[r²SCAN] Pd2MnSi in Cmcm: interband ε2 (3 eV) = 11, interband ε2 (5 eV) = 8.2
[r²SCAN] cubic MnPd2As in Fm-3m, No. 225: interband ε2 (0.5 eV) = 27, interband ε2 (0.75 eV) = 25, interband ε2 (1 eV) = 19, interband ε2 (1.25 eV) = 15, interband ε2 (1.5 eV) = 15, interband ε2 (2 eV) = 17
[r²SCAN] TaV5W4 in P4/mmm: interband ε2 (3 eV) = 20, interband ε2 (5 eV) = 24
[r²SCAN] orthorhombic Sc6AgAl5 in Cmmm, No. 65: interband ε2 (0.5 eV) = 20, interband ε2 (0.75 eV) = 16, interband ε2 (1 eV) = 19, interband ε2 (1.25 eV) = 27, interband ε2 (1.5 eV) = 31, interband ε2 (2 eV) = 24
[r²SCAN] tetragonal BaAuZnGe2 in I-4m2, No. 119: interband ε2 (3 eV) = 16, interband ε2 (5 eV) = 6.4
[r²SCAN] Mn3Pt in P-4m2: interband ε2 (3 eV) = 17, interband ε2 (5 eV) = 8.6
[r²SCAN] cubic LiPd2Sn in Fm-3m, No. 225: interband ε2 (3 eV) = 5.8, interband ε2 (5 eV) = 5.7
[r²SCAN] hexagonal Sc2CS in P6_3/mmc, No. 194: interband ε2 (0.5 eV) = 0.00, interband ε2 (0.75 eV) = 0.77, interband ε2 (1 eV) = 5.5, interband ε2 (1.25 eV) = 5.7, interband ε2 (1.5 eV) = 5.9, interband ε2 (2 eV) = 8.7
[r²SCAN] tetragonal MgZr2Pt2 in P4/mbm, No. 127: interband ε2 (3 eV) = 15, interband ε2 (5 eV) = 8.4
[r²SCAN] rhombohedral La2Au6Ga3 in R-3c, No. 167: interband ε2 (3 eV) = 12, interband ε2 (5 eV) = 6.9
[r²SCAN] monoclinic Cu2Au8Sn in C2/m, No. 12: interband ε2 (3 eV) = 8.6, interband ε2 (5 eV) = 5.3
[r²SCAN] tetragonal YRhP in I4_1md, No. 109: interband ε2 (0.5 eV) = 46, interband ε2 (0.75 eV) = 23, interband ε2 (1 eV) = 26, interband ε2 (1.25 eV) = 21, interband ε2 (1.5 eV) = 27, interband ε2 (2 eV) = 16
[r²SCAN] orthorhombic Cu2AuZn5 in Fmmm, No. 69: interband ε2 (3 eV) = 9.3, interband ε2 (5 eV) = 4.6
[r²SCAN] monoclinic YZn3Ga2 in C2/m, No. 12: interband ε2 (3 eV) = 23, interband ε2 (5 eV) = 7.1
[r²SCAN] CaMg2Cu2Ge2 in R-3m: interband ε2 (0.5 eV) = 7.5, interband ε2 (0.75 eV) = 3.3, interband ε2 (1 eV) = 1.2, interband ε2 (1.25 eV) = 3.3, interband ε2 (1.5 eV) = 9.9, interband ε2 (2 eV) = 15
[r²SCAN] cubic FeRuIrAl in F-43m, No. 216: interband ε2 (3 eV) = 21, interband ε2 (5 eV) = 8.0
[r²SCAN] tetragonal CaLaIr4Ga4 in P4/mmm, No. 123: interband ε2 (3 eV) = 13, interband ε2 (5 eV) = 7.8
[r²SCAN] NiGa in C2/m: interband ε2 (3 eV) = 10, interband ε2 (5 eV) = 12
[r²SCAN] orthorhombic Y5Pd6 in Cmmm, No. 65: interband ε2 (0.5 eV) = 51, interband ε2 (0.75 eV) = 36, interband ε2 (1 eV) = 26, interband ε2 (1.25 eV) = 22, interband ε2 (1.5 eV) = 18, interband ε2 (2 eV) = 16
[r²SCAN] YMgSi in P-62m: interband ε2 (0.5 eV) = 30, interband ε2 (0.75 eV) = 29, interband ε2 (1 eV) = 17, interband ε2 (1.25 eV) = 18, interband ε2 (1.5 eV) = 13, interband ε2 (2 eV) = 19
[r2SCAN+rVV10] monoclinic Y6Sb2TeSe3 in C2/m, No. 12: interband ε2 (3 eV) = 7.0, interband ε2 (5 eV) = 8.0
[r²SCAN] hexagonal Ti4AuAlN2 in P-6m2, No. 187: interband ε2 (3 eV) = 13, interband ε2 (5 eV) = 11
[r²SCAN] hexagonal Zr3Cu4Sn2 in P-62m, No. 189: interband ε2 (3 eV) = 13, interband ε2 (5 eV) = 11
[r2SCAN+rVV10] monoclinic BaAuSe3 in P2_1/m, No. 11: interband ε2 (3 eV) = 3.9, interband ε2 (5 eV) = 5.4
[r²SCAN] orthorhombic Ru5Al6Ge in Immm, No. 71: interband ε2 (3 eV) = 12, interband ε2 (5 eV) = 8.7
[r²SCAN] orthorhombic Hf3Ni4P4 in Immm, No. 71: interband ε2 (3 eV) = 13, interband ε2 (5 eV) = 9.9
[r²SCAN] BaIr2In3 in Cmcm: interband ε2 (3 eV) = 7.2, interband ε2 (5 eV) = 7.8
[r²SCAN] HfTi5Fe4 in P4/mmm: interband ε2 (0.5 eV) = 53, interband ε2 (0.75 eV) = 35, interband ε2 (1 eV) = 31, interband ε2 (1.25 eV) = 27, interband ε2 (1.5 eV) = 26, interband ε2 (2 eV) = 33
[r²SCAN] orthorhombic Ag3Sb in Pmmn, No. 59: interband ε2 (0.5 eV) = 43, interband ε2 (0.75 eV) = 30, interband ε2 (1 eV) = 40, interband ε2 (1.25 eV) = 42, interband ε2 (1.5 eV) = 30, interband ε2 (2 eV) = 28
[r²SCAN] rhombohedral strontium digermanide (SrGe2) in R-3m, No. 166: interband ε2 (3 eV) = 19, interband ε2 (5 eV) = 7.9
[r²SCAN] Sc3Pt2Ga in P4/mmm: interband ε2 (3 eV) = 7.2, interband ε2 (5 eV) = 14
[r²SCAN] Mg3Rh2 in I4/mmm: interband ε2 (0.5 eV) = 30, interband ε2 (0.75 eV) = 30, interband ε2 (1 eV) = 18, interband ε2 (1.25 eV) = 18, interband ε2 (1.5 eV) = 21, interband ε2 (2 eV) = 12